Simulation summary

WCl6 adsorbed on α-cristobalite SiO2(101) with a mixed termination of 2.4 trimethylsiloxy and 2.4 OH nm⁻², molecularly adsorbed at 0.61 per nm²
functional: r2SCAN+rVV10
remark: not checked against measurements; one of several forms of this termination
electronic adsorption energy ΔE_ads, exothermic negative: -0.50 eV

Ru2Al3 intermetallic [#139], Mg on the Al site, Al (2a) site
functional: r2SCAN + defect scattering theory
remark: not checked against measurements
isotropic average of the dilute-limit defect resistivity per at.%: 2.05 μΩ cm per at.%
Δρ0,a/c in the dilute limit: 0.601 μΩ cm per at.%
specific residual resistivity along the c axis (dilute limit): 4.94 μΩ cm per at.%

decomposition of surface-bound Al(CH3CH(CH2)CH3)(C5H5) into adsorbed Al(CH3CH(CH2)CH3) and cyclopentadienyl fragments on the (110) face of CoAl terminated by aluminum and cobalt
functional: rev-vdW-DF2
remark: this method puts whole depositions too far uphill; the program warned about an electronic state
ΔE of reaction with adsorbates at infinite separation: 0.15 eV

non-crystalline Si3N4 with 4.3 surface NH2 and 4.3 surface NH per square nanometer, reaction Ru(tmm)(CO)3 → Ru(tmm)(CO)2* + CO (Ru(tmm)(CO)3 = tricarbonyl(trimethylenemethane)ruthenium) at a full inhibitor layer of benzenethiol (bound by PhSH + NH2* → C6H5S* + NH3; 3.4 per nm²), 1.16 nm² periodic slab, gas held at 10 Pa
functional: transition-state theory on HSE06-D3(BJ)//r2SCAN+rVV10
remark: not checked against measurements; a higher saddle may lie on the way; from a constrained structure, not a true saddle; its edge-sharing tetrahedra may be unusually reactive; one patch of a glass that a learned potential made; the slab has a lower form; with estimated vibrations
log₁₀ of the net reaction rate per surface site (s⁻¹) at 150 °C, side reactions ignored: -31.9
log₁₀ of the net reaction rate per surface site (s⁻¹) at 250 °C, side reactions ignored: -25.9
log₁₀ of the net reaction rate per surface site (s⁻¹) at 350 °C, side reactions ignored: -21.7

hafnium zirconium oxide HfZrO4 [#7], pair made of H in an interstitial position and Al on the Hf site, polar orthorhombic phase, alternating Hf/Zr (001) layers, charge state -2
functional: DFT (r2SCAN)
remark: such values missed their lab check, which had only other elements
Hf 4f binding energy shift relative to defect-free bulk in the initial-state approximation (single atom 2.5 Å from the defect centre): -0.04 eV
Zr 3d binding energy shift relative to defect-free bulk in the initial-state approximation (single atom 2.6 Å from the defect centre): -0.43 eV
Hf 4f binding energy shift relative to defect-free bulk in the initial-state approximation (single atom 2.8 Å from the defect centre): -0.43 eV
Zr 3d binding energy shift relative to defect-free bulk in the initial-state approximation (single atom 3.3 Å from the defect centre): -0.42 eV
Hf 4f binding energy shift relative to defect-free bulk in the initial-state approximation (single atom 3.7 Å from the defect centre): -0.11 eV

aqueous cleavage of the Ge-Ge bond of GeH2(GeH3)-GeH3 (a cluster model of germanium) by acid hydrolysis with H3O⁺, extra explicit H2O: 3, etchant: 1 mol/L, pathway: direct, no adduct
functional: ωB97M-V/SMD//B3LYP-D4
remark: this method missed its lab check
Gibbs free energy of the reactant complex relative to the separated reactants at 25 °C: 33.8 kJ mol⁻¹
Gibbs energy of activation Δ‡G at 25 °C referenced to the separated reactants (Ge–O bond making, Ge–Ge bond breaking, 2 hydrogen transfers): 192.7 kJ mol⁻¹
relative Gibbs energy of the post-reaction complex (25 °C, separated reactants as zero): 47.6 kJ mol⁻¹

appearance of H⁺ from gaseous ReO3H under electron impact (co-products: ReO3 + 2 e⁻)
functional: B2GP-PLYP-D3(BJ)//ωB97X-D3(BJ)
remark: not checked against measurements
thermodynamic threshold (T = 0 K): 17.06 eV

atomic O adsorbed on aminated monoclinic HfO2(001), with 3.8 bridging NH2 and 3.8 bridging OH per nm², coverage of 0.95 × 10¹⁴ cm⁻²
functional: HSE06-D3//r2SCAN+rVV10
remark: not checked against measurements; the surface is metastable, as it has a lower form; at best metastable, as a reacted form is lower in r2SCAN+rVV10; a bond of the surface opens
electronic adsorption energy ΔE_ads, exothermic negative: -2.96 eV
adsorption energy referenced to half a gas-phase O2 molecule: -0.25 eV

Gd-doped antipolar orthorhombic Pbca ZrO2 with 6.25% Gd on the cation sites and 1.56% charge-compensating O vacancies on the O sites, epitaxially strained to the (001) plane of the polar phase at 0% biaxial strain, in its own lowest-energy orientation, single Zr30Gd2O63 SQS
functional: r2SCAN+rVV10
effective number of nearest neighbors of Gd: 6.4
average length of bonds to Gd: 2.292 Å
effective number of nearest neighbors of Zr: 6.7
average length of bonds to Zr: 2.146 Å
effective number of nearest neighbors of O: 3.4
average length of bonds to O: 2.149 Å

indium gallium zinc oxide InGaZnO4 [#10], pair made of Li on the Zn site and F on the O site, Ga and Zn ordered in rows, charge +2, spin 1, on the O site with 3 In and 1 Zn at a mean 2.12 Å, about C1 symmetry, nucleus: In with 6 O at 2.14 to 2.23 Å, 4.56 Å from the atom with the most spin
functional: hybrid DFT (HSE06)
remark: the isotropic part lacks core polarization
isotropic part of the ¹¹⁵In hyperfine interaction: -14.8 MHz
b(¹¹⁵In) (A∥ = a + 2b): 0.23 MHz

Ge–H bond cleavage in the germanium cluster model GeH(GeH3)2-H by HF2⁻ in aqueous solution, extra explicit H2O: 6, etchant: 1 mol/L, pathway: direct, no adduct
functional: r2SCAN-D4/SMD//B3LYP-D4
remark: this method missed its lab check; the change with temperature is unreliable; ωB97M-V's barriers for Ge and SiGe are far above those from measured etch rates
log10(k_Eyring/s⁻¹) per bond at 80 °C with 1 mol/L etchant: -7.2

RuAl intermetallic [#221], Al antisite on the Ru site
functional: DFT (r2SCAN)
point-defect relaxation volume from a 108-site supercell calculation: 2.9 Å³
QTAIM charge of the Al antisite atom: 0.76 e